Simulation summary

Task: estimate the RPBE on rescaled r2SCAN geometries result for interstitial N in IrSi (Pnma, No. 62) (N incorporated from NH₃ with loss of H₂, at its preferred site coordinated to 1 Si and 3 Ir) (remark: not checked against measurements).
Answer: heat of solution without zero-point correction 2.93 eV and dissolution energy with r2SCAN zero-point correction 2.54 eV

Q: What does r2SCAN+rVV10 on rescaled r2SCAN geometries give for interstitial B in Al (Fm-3m, No. 225) (most favorable site, B 6-fold coordinated to Al, μ_B referenced to B₂H₆ consumed and H₂ formed) (remark: the same calculation in r2SCAN missed its lab check on heats of solution)?
A: The heat of solution without zero-point correction is 1.57 eV and the dissolution energy with r2SCAN zero-point correction is 1.24 eV.

Q: What does r2SCAN+rVV10 give for one CO molecule in H-free a-SiO_xC_y with 9 at.% C (cell composition Si₄₂C₁₀O₆₄) (most favorable site in one cell, center to nearest glass atom 3.19 Å before insertion, shortest contact after insertion 3.03 Å for C–O) (remark: not checked against measurements; the glass is a bond-switching model; for the intact gas, which may also react with the glass)?
A: The gas insertion energy E_ins (w.r.t. the free gas, negative for binding) is -0.35 eV and the zero-point vibrational energy (ZPVE) correction to the solution energy is 0.03 eV.

Q: What does RPBE on r2SCAN geometries give for N-site Al in TaN (P-6m2, No. 187) (chemical potentials bounded by the elemental phases or spontaneous vacancy formation, competing compounds not considered) (remark: not checked against measurements; may not be converged with the cell's size)?
A: The heat of solution of bulk aluminum at the Ta-rich limit is 6.72 eV and the heat of solution of bulk aluminum at the N-rich limit is 8.61 eV.

Q: What does PBEsol on r2SCAN geometries give for an added Sn atom in a-Al₂O₃ (defect charge +3, EF at mid-gap, mean over cells (lowest-energy site in each)) (remark: not checked against measurements; a learned potential made the glass)?
A: The E_sol vs. bulk Sn is 2.66 eV and the solution energy referenced to the isolated Sn atom is -0.91 eV.

Q: What does r2SCAN give for an additional Li atom in phosphosilicate glass (PSG) containing one P atom for every eight Si atoms (defect charge +1, EF at mid-gap, mean over cells (lowest-energy site in each)) (remark: not checked against measurements; the glass is a bond-switching model)?
A: The E_sol vs. bulk Li is -2.02 eV and the solution energy referenced to the isolated Li atom is -3.60 eV.

Task: estimate the r2SCAN on r2SCAN+rVV10 geometries result for one Ar atom in hydrogenated amorphous silicon carbonitride (SiCN:H) with 39% H (modelled as Si36N22C28H54) (at one cell's lowest site, centred 2.94 Å from the nearest atom of the undisturbed glass, closest contact Ar to H 2.95 Å) (remark: not checked against measurements; the glass is a bond-switching model).
Answer: gas insertion energy E_ins (w.r.t. the free gas, negative for binding) -0.08 eV

Q: What does DD-PBE0 on r2SCAN geometries give for an extra Ni atom in amorphous CaMgSi2O6 (charge +2, Fermi level at mid-gap, mean over cells' lowest sites) (remark: not checked against measurements; a learned potential made the glass)?
A: The solution energy referenced to the isolated Ni atom is -3.63 eV.

Task: estimate the r2SCAN result for H bound to the Zr vacancy in ZrB₂ (P6/mmm, No. 191) (H coordinated by 1 B, vacancy formation energy included, H referenced to H₂ gas and removed Zr to elemental Zr) (remark: not checked against measurements).
Answer: heat of solution without zero-point correction 5.48 eV and E_sol (with ZPE) 5.57 eV

Q: What does PBEsol on r2SCAN geometries give for an added Si atom in a-W₃₆Si₁₄N₅₀ (inserted into the largest voids, then relaxed, average over sites) (remark: not checked against measurements; a learned potential made the glass)?
A: The E_sol vs. bulk Si is -0.25 eV.

Task: estimate the r2SCAN result for Ni on Al's site in RuAl (Pm-3m) (remark: not checked against measurements).
Answer: E_sol(Ni), μ_Ni = E_bulk(Ni), μ_Al = E_bulk(Al) 1.95 eV

Task: estimate the optB86b-vdW on r2SCAN geometries result for Ti-site Co in TiB₂ (P6/mmm, No. 191) (remark: not checked against measurements; may not be converged with the cell's size).
Answer: E_sol(Co), μ_Co = E_bulk(Co), μ_Ti = E_bulk(Ti) 4.34 eV

Q: What does r2SCAN+rVV10 on r2SCAN geometries give for interstitial Zn in H-free amorphous SiOC at 9% C (q = 0, average of the lowest-energy sites of the cells) (remark: not checked against measurements; the glass is a bond-switching model)?
A: The E_sol vs. bulk Zn is 0.95 eV and the solution energy referenced to the isolated Zn atom is -0.74 eV.

Q: What does r2SCAN on r2SCAN+rVV10 geometries give for one triplet O2 molecule in amorphous Si₄O₅N₂ network (lowest-energy site in one cell, centered 2.97 Å from the nearest atom of the pristine glass, shortest O–O contact 2.94 Å) (remark: not checked against measurements; a learned potential made the glass; the search can miss sites where the gas takes an electron or reacts)?
A: The gas insertion energy E_ins (w.r.t. the free gas, negative for binding) is -0.09 eV.

Q: What does rev-vdW-DF2 on r2SCAN+rVV10 geometries give for one HF molecule in non-crystalline SiO₂ with 1 mol of OH per 6 mol of Si (simulation cell Si₃₆O₇₅H₆) (most favorable site in one cell, center to nearest glass atom 2.06 Å before insertion, shortest contact after insertion 1.59 Å for H–O) (remark: not checked against measurements; the glass is a bond-switching model)?
A: The gas insertion energy E_ins (w.r.t. the free gas, negative for binding) is -0.61 eV.

Task: estimate the rev-vdW-DF2 on r2SCAN+rVV10 geometries result for one NH3 molecule in phosphosilicate glass with one P to eight Si (modelled as Si32P4O74) (at one cell's lowest site, centred 2.05 Å from the nearest atom of the undisturbed glass, closest contact N to Si 1.99 Å) (remark: not checked against measurements; the glass is a bond-switching model).
Answer: gas insertion energy E_ins (w.r.t. the free gas, negative for binding) -0.64 eV

Q: What does RPBE on r2SCAN geometries give for an added La atom in a-Ta₂N (inserted into the largest voids, then relaxed, average over sites) (remark: not checked against measurements; a learned potential made the glass; the glass settled further at some sites)?
A: The E_sol vs. bulk La is 1.01 eV.

Q: What does PBEsol on rescaled r2SCAN geometries give for interstitial Cl in AlMo₃ (Pm-3n, No. 223) (Cl incorporated from HCl with loss of H₂, at its preferred site coordinated to 3 Mo and 2 Al) (remark: not checked against measurements)?
A: The heat of solution without zero-point correction is 6.93 eV and the dissolution energy with r2SCAN zero-point correction is 6.95 eV.

Q: What does PBEsol on rescaled r2SCAN geometries give for vacancy-trapped phosphorus in W (Im-3m, No. 229) (phosphorus uptake from gaseous P2 at a site bordered by 14 W, counting the cost of creating the vacancy) (remark: not checked against measurements)?
A: The heat of solution without zero-point correction is -0.15 eV and the dissolution energy with r2SCAN zero-point correction is -0.14 eV.

Task: estimate the r2SCAN result for an extra Bi atom in organosilicate glass (SiCOH) with one methyl group to each Si (charge +2, Fermi level at mid-gap, mean over cells' lowest sites) (remark: not checked against measurements; the glass is a bond-switching model).
Answer: E_sol vs. bulk Bi 5.64 eV and solution energy referenced to the isolated Bi atom 3.36 eV

Q: What does r2SCAN give for Cu on Ti's site in TiC (Fm-3m) (remark: not checked against measurements)?
A: The E_sol(Cu), μ_Cu = E_bulk(Cu), μ_Ti = E_bulk(Ti) is 6.60 eV.

Q: What does r2SCAN give for an added Mo atom in a-Mo₂C (inserted into the largest voids, then relaxed, average over sites) (remark: not checked against measurements; a learned potential made the glass)?
A: The E_sol vs. bulk Mo is 0.99 eV.

Q: What does r2SCAN give for C-site Cu in NbC (Fm-3m, No. 225) (chemical potentials bounded by the elemental phases or spontaneous vacancy formation, competing compounds not considered) (remark: not checked against measurements)?
A: The heat of solution of bulk copper at the Nb-rich limit is 2.54 eV and the heat of solution of bulk copper at the C-rich limit is 2.60 eV.

Q: What does r2SCAN+rVV10 give for one Ne atom in normal-density SiO₂ continuous random network generated by bond switching (most favorable site in one cell, center to nearest glass atom 2.83 Å before insertion, shortest contact after insertion 2.85 Å for Ne–O) (remark: not checked against measurements; the glass is a bond-switching model)?
A: The gas insertion energy E_ins (w.r.t. the free gas, negative for binding) is -0.15 eV and the zero-point vibrational energy (ZPVE) correction to the solution energy is 0.01 eV.

Task: estimate the HSE06 on r2SCAN geometries result for an extra Li atom in densified amorphous SiO₂ (defect charge +1, EF at mid-gap, mean over cells (lowest-energy site in each)) (remark: not checked against measurements; the glass is a bond-switching model).
Answer: solution energy referenced to the isolated Li atom -3.70 eV

Task: estimate the HSE06 on r2SCAN geometries result for Cu_i in a-SiCN:H ([H] = 21 at.%) (defect charge +1, EF at mid-gap, mean over cells (lowest-energy site in each)) (remark: not checked against measurements; the glass is a bond-switching model; the guest binds to a flaw of the glass in some cells; the glass settled further in some cells).
Answer: solution energy referenced to the isolated Cu atom -2.31 eV

Task: estimate the r2SCAN on r2SCAN+rVV10 geometries result for one CH4 molecule in SiBCN glass (H atomic fraction 8%, model stoichiometry Si₂₈B₂₄N₅₄C₈H₁₀) (lowest-energy site in one cell, centered 2.61 Å from the nearest atom of the pristine glass, shortest H–H contact 2.04 Å) (remark: not checked against measurements; the glass is a bond-switching model; bonds of the glass change; for the intact gas, which may also react with the glass; counted from a lower form of the glass).
Answer: gas insertion energy E_ins (w.r.t. the free gas, negative for binding) 0.25 eV

Task: estimate the r2SCAN on r2SCAN+rVV10 geometries result for one HCl molecule in hydrogenated a-C containing 36 atom % H (C₉₆H₅₄ supercell) (most favorable site in one cell, center to nearest glass atom 2.66 Å before insertion, shortest contact after insertion 1.99 Å for H–C) (remark: not checked against measurements; the glass is a bond-switching model; for the intact gas, which may also react with the glass).
Answer: gas insertion energy E_ins (w.r.t. the free gas, negative for binding) -0.31 eV

Task: estimate the HSE06 on r2SCAN geometries result for an extra In atom in OSG (SiCOH) with a methyl group on every Si (defect charge +1, EF at mid-gap, mean over cells (lowest-energy site in each)) (remark: not checked against measurements; the glass is a bond-switching model).
Answer: solution energy referenced to the isolated In atom -1.16 eV

Task: estimate the RPBE on rescaled r2SCAN geometries result for interstitial N in Ru (P6₃/mmc, No. 194) (energetically preferred site, N with 6 neighboring Ru, referenced to N₂ gas) (remark: the same calculation in r2SCAN missed its lab check on heats of solution).
Answer: heat of solution without zero-point correction 2.11 eV and dissolution energy with r2SCAN zero-point correction 2.13 eV

Task: estimate the PBEsol on r2SCAN geometries result for an additional Zn atom in phosphosilicate glass (PSG) containing one P atom for every eight Si atoms (defect charge +1, EF at mid-gap, mean over cells (lowest-energy site in each)) (remark: not checked against measurements; the glass is a bond-switching model).
Answer: E_sol vs. bulk Zn 1.85 eV and solution energy referenced to the isolated Zn atom 0.27 eV

Task: estimate the r2SCAN on r2SCAN+rVV10 geometries result for one N2 molecule in bridged organosilica glass (SiCOH) with 25% CH₂ and 75% O bridges (simulated as Si₃₂C₁₆O₄₈H₃₂) (most favorable site in one cell, center to nearest glass atom 2.7 Å before insertion, shortest contact after insertion 2.58 Å for N–H) (remark: not checked against measurements; the glass is a bond-switching model).
Answer: gas insertion energy E_ins (w.r.t. the free gas, negative for binding) -0.05 eV